Computed values

rev-vdW-DF2 predicts that (CH₃)₂NNH₂* → N(CH₃)₂* + NH₂* on the Rh(111) surface with 1.9 (EtCp) nm⁻² preadsorbed (slab area 1.57 × 10⁻¹⁴ cm² per cell) (remark: this method missed its lab check on clean surfaces' barriers; any barrier to entering the layer is left out) has a transition-state energy relative to the gas-phase reactant of -0.88 eV.
r²SCAN+rVV10 with HSE06 band edges + a hydrogenic model with r²SCAN's band mass predicts that Bi on Se's site in rock-salt PbSe [Fm-3m] (in the growth that favours it most, with chemical potentials relative to the elements of 0 eV for Bi and -1.33 eV for Se) (remark: not checked against measurements) has a formation energy (charge 0, Fermi level at VBM) of 1.12 eV.
DFT-r2SCAN predicts that an As vacancy with added 2 H near the interface of Al2O3 on As-terminated In0.5Ga0.5As(001) (1.1 Å into the In0.5Ga0.5As from interface 1, the upper As-terminated (001) face of In0.5Ga0.5As against Al2O3) (remark: one site in one model; this method missed its lab check) has an Al-H bond length, charge state +1 of 1.586 Å, an ωe of the Al-H stretch, charge state +1 of 1876 cm-1, an anharmonic ν(Al-H), q = +1 of 1812 cm-1, a harmonic ω(Al-D) at charge state +1 of 1350 cm-1 and an anharmonic ν(Al-D), q = +1 of 1317 cm-1.
BEEF-vdW on rescaled rev-vdW-DF2 geometries gives Ru(101̄0) with one Ru atom 3.0 Å below the surface replaced by Co (remark: the same calculation in rev-vdW-DF2 missed its lab check on pure metals; its moment differs between functionals, so its structure may too; a lower magnetic state may have been missed) a Co-for-Ru replacement energy (reference states: ferromagnetic solid for Co, elemental solid for Ru) of 0.44 eV.